Crystal & Symmetry & Case & Functional & Electron band mass [m_e] \\
\hline
half-Heusler ZrCoSb & F-43m & lattice parameters set to ZrCoBi values & DFT-PBEsol & 1.75 \\
rubidium lutetium sulfide RbLuS$_{2}$ & R-3m & lattice parameters set to KLuS$_{2}$ values & DFT-r2SCAN & 0.48 \\
wurtzite BN & - & under 5 GPa & WC & 0.41 \\
defect chalcopyrite ZnAl$_{2}$Se$_{4}$ & - & - & rev-vdW-DF2 & 0.18 \\